DFT results

HSE gives a Hg dopant on an Al site (Hg_Al) (site 3 of 3) in RuAl6 (Cmcm, orthorhombic) (substitution level 1/24) a density of states within about 0.4 eV of the Fermi level of 0.219 states/eV per atom. r²SCAN gives the (101) surface plane of Ag9Cu (P4/m, tetragonal) (slab thickness = 10.1 Å) a work function of 4.04 eV. r²SCAN predicts that Ag8Cu (P-1, triclinic) has a volume of 16.7 Å³/atom. DFT-LDA gives the (010) surface plane of Ca2Zn3Al (Cm, monoclinic) (slab thickness = 4.5 Å) a density of states within about 0.2 eV of the Fermi level of 0.678 states/eV per atom. SevenNet-l3i5+D3(BJ) (machine-learned potential) predicts that ZrSn2S2Se4 (C2/m, monoclinic) has a bulk modulus of 28 GPa. WC predicts that the neutral I vacancy (V_I) (6-fold site) in Ba4BiI5 (Immm, orthorhombic) (30-site supercell, all Δμ = 0 relative to the elemental phases) (remark: doubtful: it includes the strain energy of another functional's geometry) has a formation energy of 4.69 eV. HSE predicts that CsTiTe2 (C2/c, monoclinic) has a net magnetic moment of 0.25 μB/atom. GGA-PBEsol predicts that the neutral C vacancy (V_C) (site 4 of 4) in HfTa5C6 (P4/mmm, tetragonal) (48 atoms per supercell) has a density of states within about 0.4 eV of the Fermi level of 0.307 states/eV per atom. HSE12s predicts that a B dopant on a C site (B_C) in Hf3CP (Cmcm, orthorhombic) (substitution level 1/6) has a density of states within about 0.4 eV of the Fermi level of 0.324 states/eV per atom. PET-MAD-S 1.6 (machine-learned potential) predicts that Sc2Zn2Sn (P4/mbm, tetragonal) (remark: without LO-TO splitting) has a highest zone-center phonon frequency of 243 cm-1. r²SCAN gives the (100) surface plane of HfGa2 (Cmmm, orthorhombic) (slab thickness = 7.9 Å) a work function of 4.31 eV. GGA-PBEsol gives the neutral Cr vacancy (V_Cr) (8-fold site) in Mo4Cr5 (I4/mmm, tetragonal) (27 atoms per supercell) a density of states within about 0.4 eV of the Fermi level of 0.786 states/eV per atom. r²SCAN gives MnV5Co8Ga2 (Amm2, orthorhombic) a formation energy of -0.25 eV/atom. optPBE-vdW predicts that a vanadium dopant on a Ti site in Ti3Zn3N (Fd-3m, cubic) (substitution level 1/12) has a density of states within about 0.4 eV of the Fermi level of 0.713 states/eV per atom. SOGGA gives Li4TeSeO8 (P2221, orthorhombic) (remark: doubtful) a hole mass (harmonic mean over directions) of 3.537 m_e. GGA-PBEsol gives Ni4GeSi3 (Pmn21, orthorhombic) a lowest optical phonon at the zone centre (negative if imaginary) of 118.6 cm⁻¹. r²SCAN+rVV10 predicts that Sc8C3N (R-3m, rhombohedral) has a density of states within about 0.4 eV of the Fermi level of 0.579 states/eV per atom. v2-sregTM gives a thin (001)-oriented layer of VRh (film thickness ~13 Å, plane indexed on the ordered lattice, Ir replacing the outermost Rh atoms) a density of states within about 0.2 eV of the Fermi level of 0.988 states/eV per atom. BEEF-vdW predicts that a neutral Y vacancy (site 1 of 2) in Y3Pd12In (P4/mmm) (32-atom cell, from the pure elements) (remark: doubtful: it includes the strain energy of another functional's geometry) has a formation energy of 4.60 eV. HSEsol predicts that the (110) surface plane of CuBi3O6 (P2/m, monoclinic) (slab thickness = 9.5 Å) (remark: doubtful: it includes the strain energy of another functional's geometry) has a surface energy of 0.44 J/m2. PET-OMat-S (machine-learned potential) gives the (001) surface plane of CoGa2 (Cmcm, orthorhombic) (slab thickness = 17.2 Å) a surface energy of 1.22 J/m2. N12 gives In6SeS (P2/m, monoclinic) a density of states within about 0.4 eV of the Fermi level of 0.390 states/eV per atom. SevenNet-l3i5 (machine-learned potential) predicts that neutral interstitial H (H_i) in BaPtBiO6 (P312, trigonal) (27-site supercell, all Δμ = 0 relative to the elemental phases) has a formation energy of -1.35 eV. MS1 predicts that Rb2PdO2 (Cmc21, orthorhombic) has a computed smallest direct gap of 1.895 eV. GGA-PBEsol predicts that a Br dopant on a Se site (Br_Se) (next to 1 Ta and 2 W) in a sheet of TaWS2Se2 (substitution level 1/12) (remark: doubtful) has a work function of 5.70 eV. HISS predicts that the (11-20) surface plane of Ga3Al2P4Sb (R3m, rhombohedral) (slab thickness = 5.9 Å) has an electron affinity of 4.79 eV. DFT-LDA gives CsKPb2Br6 (Amm2, orthorhombic) (remark: doubtful: it includes the strain energy of another functional's geometry) an energy of mixing from CsPbBr3 and KPbBr3 in the Cmcm structure of 0.838 meV/atom. rev-vdW-DF2 gives a two-dimensional structure of NbO2I (Pnma, orthorhombic) (layer count 1) an electron affinity of 5.00 eV. HSE predicts that the (110) surface plane of NbW3Mo2 (Imma, orthorhombic) (slab thickness = 4.0 Å) has a computed band gap of 0.00 eV. AM05 gives the (100) surface of V3W2Mo3 (Immm) (6.1 Å film) (remark: doubtful: it includes the strain energy of another functional's geometry) a surface energy of 3.83 J/m2. HSE gives Sr2TiPtO6 (I4/m) a lattice constant a of 5.512 Å, a lattice constant c of 7.871 Å, a density of 7.142 g/cm³, a mean distance to the nearest neighbour of 2.077 Å and a shortest distance between two atoms of 1.938 Å. HISS predicts that the (10-11) surface plane of Li2CaAg2As2 (R-3m, rhombohedral) (slab thickness = 7.5 Å) has a computed band gap of 0.99 eV.